Computed values

| formula | space group | system | method | remark | result |
|---|---|---|---|---|---|
| InTeS | Cmcm | tellurium-site bismuth, 1/12 substitution | HSE06 hybrid DFT | - | density of states within about 0.4 eV of the Fermi level 0.129 states/eV per atom |
| Hf$_2$AgZn$_2$ | P4/mbm | neutral vacancy on the silver sublattice, 30-atom host supercell, chemical potentials taken from the elemental phases | PET-OMAD-S (machine-learned potential) | - | formation energy 2.10 eV |
| Ti$_6$CoCu$_5$ | C2/m | - | EAM (force field) | - | lowest optical phonon at the zone centre (negative if imaginary) 36.17 cm⁻¹ |
| CoPt$_3$ | P$\bar{6}$m2 | cobalt-site manganese, 1/9 substitution | DFT (PBEsol) | - | density of states within about 0.4 eV of the Fermi level 1.123 states/eV per atom; spin polarisation near the Fermi level -31.34 %; largest spin moment on one atom 3.522 μB |
| (110)-oriented MgY$_2$Ag surface | P4/mmm | 10.4-Å-thick slab | HISS | doubtful: it includes the strain energy of another functional's geometry | surface energy 1.06 J/m² |
| In$_2$SbBi | I$\bar{4}$2d | neutral vacancy on the indium sublattice, 32-atom host supercell, chemical potentials taken from the elemental phases | mBEEF | doubtful: it includes the strain energy of another functional's geometry | formation energy 2.21 eV |
| ZrV2Te6 | C2/m | sheet, 1 layer | HSE06+D3(BJ) | doubtful: the cells may differ in a second way, such as a distortion that only some of them made, so their differences needn't come from the stated change | net magnetic moment 0.36 μB per atom |
| spinel GeCu$_2$O$_4$ | I4$_1$/amd | copper-site nickel, 1/8 substitution | r2SCAN+rVV10 | not the ground state | net spin moment of the cell 9 μB; largest spin moment on one atom 1.682 μB |
| Ca$_3$Ni$_4$Si$_4$ | I$\bar{4}$3m | neutral nickel antisite on the silicon site, supercell size: 33 atoms | HISS | doubtful: the average over energy may be far from the value at the Fermi level itself, and can even change the other way | density of states within about 0.4 eV of the Fermi level 0.402 states/eV per atom |
| Mg2AgAlTe4 | I-42m | Zn substituting for Al, 1 in 5 | DFT-LDA | doubtful: it includes the strain energy of another functional's geometry | substitution energy 1.11 eV |
| (10$\bar{1}$0)-oriented Fe$_2$Co surface | P$\bar{3}$m1 | 3.4-Å-thick slab | r2SCAN meta-GGA | doubtful | net magnetic moment 2.59 μB per atom |
| PtAl$_3$ | Pnma | - | v2-sregTM | - | density of states within about 0.4 eV of the Fermi level 0.239 states/eV per atom |